Task: estimate the hybrid DFT (HSE06) result for the point defect N$_\text{O}$ in rutile SnO$_2$ (P4$_2$/mnm) (charge +2, spin 1/2, about C1 symmetry, nucleus: N with 1 O at 1.40 Å and 2 Sn at 2.06 to 2.25 Å, part of the defect and with the most spin) (remark: this charge is never the stable one).
Answer: isotropic part of the nitrogen-14 hyperfine tensor 43.8 MHz, ¹⁴N anisotropic hyperfine constant b (A∥ = a + 2b) 41.3 MHz, C$_Q$(¹⁴N) -5.10 MHz, electric field gradient asymmetry parameter 0.80, net unpaired spin inside the atomic Voronoi polyhedron 0.797 electrons and net s-electron spin within the atom's projector augmented-wave sphere 0.026 electrons

Task: estimate the ωB97M-V/SMD//B3LYP-D4 result for the aqueous cleavage of the Si-N bond of Si(CH3)(OH)2-NHSiH3 (a cluster model of SiCN) by HF with H3O⁺ (3 further explicit waters, etchant at 1 mol/L, its parts already together, associative path) (remark: this method missed its lab check; the change with temperature is unreliable; ωB97M-V's Si-N barriers are far below those from measured etch rates).
Answer: maximum Gibbs energy rise from the reactants or any minimum to a later transition state at 80 °C 31.7 kJ/mol and log10 of the Eyring rate constant per bond (s⁻¹) at 80 °C and 1 M preassociated etchant 8.2

Task: estimate the DFT (r2SCAN) result for a nearest-neighbor H$_\text{i}$–As$_\text{Si}$ pair in alpha-quartz SiO$_2$ (P3$_2$21) (total magnetic moment 1 μB for q = +1 and 0 μB for q = 0, metastable configuration at q = 0) (remark: one charge is never the lowest (negative U)).
Answer: mass-weighted displacement ΔQ between charge states +1 and 0 4.20 amu^½ Å and largest atomic displacement between the +1 and 0 charge states 0.38 Å

Q: What does rev-vdW-DF2 on r²SCAN+rVV10 geometries give for the reaction Si-CH3 + HCl → Si-Cl + CH4 of one molecule with one Si-CH3 bond in organosilicate glass (SiCOH) with two methyl groups to three Si (modelled as Si27C18O45H54) (mean over 3 typical bonds) (remark: barely checked against measurements; the glass is a bond-switching model; probably about 0.2 eV too low, to judge by coupled cluster on molecules)?
A: The barrier height ΔE‡ relative to the infinitely separated molecule and glass is 1.68 eV and the ΔE‡ relative to the molecule's lowest minimum beside the bond is 1.84 eV.

Q: What does rev-vdW-DF2 give for Ag substituting for one Nb atom at a depth of 2.2 Å in Nb(110) (remark: this method missed its lab check on pure metals)?
A: The substitution energy E$_{sub}$ (Ag on the Nb site, elemental solid reference states) is 1.01 eV and the energy of the impurity at this site relative to the same kind of site 4.6 Å deep (negative means more stable here) is 0.54 eV.

Task: estimate the r²SCAN+rVV10//rev-vdW-DF2 result for SiHCl3 adsorbed on Mo(111) (remark: the same calculation in rev-vdW-DF2 missed its lab check on binding energies; some starts fell apart, so it may be short-lived).
Answer: G$_{ads}$ (harmonic), 10 Pa, 200 °C 0.32 eV, G$_{ads}$ (harmonic), 10 Pa, 300 °C 0.55 eV and G$_{ads}$ (harmonic), 10 Pa, 400 °C 0.78 eV

Task: estimate the RPBE//r²SCAN+rVV10 result for the etch step (*N)2(*NH)Hf(NH2) + HF(g) + H2O(g) → (*N)2(*NH)HfF + H2O(g) + NH3(g) (HF replacing NH2, with H2O as the proton's relay; Hf in place of the reacting Si atom; the site also has a dative bond to *NH) on NH$_2$/NH-terminated β-Si$_3$N$_4$(0001) (6.0 NH$_2$/nm², 6.0 NH/nm²) (in-plane cell area of 1.50 nm²) (remark: r2SCAN+rVV10 missed its lab check on barriers; a barrierless path may exist; a higher saddle may lie on the way; the saddle covers only a later part of the step; the saddle may be that of another motion).
Answer: activation energy relative to the start of the reaction path 0.18 eV, relative TS energy (separated reactants = 0) -1.42 eV and overall energy barrier (largest increase from any state to a subsequent one, including desorption) 0.28 eV

Task: estimate the r²SCAN + Boltzmann transport with a constant mean free path result for L12 Pd$_3$La (Pm$\bar{3}$m) (after r2SCAN structural relaxation) (remark: this method missed its lab check).
Answer: Hall carrier concentration n$_H$ at 295 K (from the magnitude of the mean R$_H$) 5.25 ×10²² cm⁻³ and 295 K Hall mobility per nm of MFP 0.628 cm²/Vs